Simulation summary

SrLaAg2Si2 (space group Pmma) was studied in r²SCAN, where its ρ_calc equals 5.664 g/cm³, its mean nearest-neighbor separation equals 2.791 Å, its unit-cell parameter a equals 8.720 Å, its lattice parameter b equals 4.398 Å, its unit cell dimension c equals 7.621 Å and its Ag-site bond length averaged over the 3 nearest neighbours equals 2.540 Å.

Rb2AgLuF6 (space group Fm-3m) was studied in LDA, where its electron effective mass m* equals 0.50 m₀.

Within HSE06, Ni6NAsBi2 (space group Fm-3m) is found to have a calculated band gap of 0.00 eV.

Within HSE06, NiAlPb (space group F-43m) is found to have an atomic volume of 18.2 Å^3/atom.

NbSnPtTe6 (space group R3) was studied in HSE06 (remark: doubtful: it includes the strain energy of another functional's geometry), where its formation energy equals -0.31 eV per atom.

Within SevenNet-l3i5 (machine-learned potential), Mg2Cd3ZnO6 (space group P2/m) (-0.5% [010] uniaxial strain) is found to have an atomic volume of 12.3 Å^3/atom.

Within MACE-MPA-0 (machine-learned potential), MgSc2Rh (space group P4/mmm) is found to have a lowest optical-branch frequency at the BZ center (negative for an imaginary mode) of 114.0 cm⁻¹.

Ce2NiRh5B2 (space group I4/mmm) was studied in MACE-MPA-0 (machine-learned potential), where its incompressibility equals 180 GPa.

Au4MnSe4 (space group I-42m) (in the Au4MnTe4 lattice) was studied in r2SCAN+rVV10, where its magnetic moment per atom equals 0.42 Bohr magnetons per atom.

N (space group Immm) (pressure: 1.5 GPa) was studied in LAK (remark: doubtful), where its hole effective mass (harmonic mean over directions) equals 3.870 m₀.

SnWSe4 (space group P2/m) was studied in rVV10, where its atomic volume equals 25.1 Å^3/atom.

Y2O2Te (space group I4/mmm) was studied in PBEsol, where its hole effective mass (harmonic mean over directions) equals 0.408 m₀.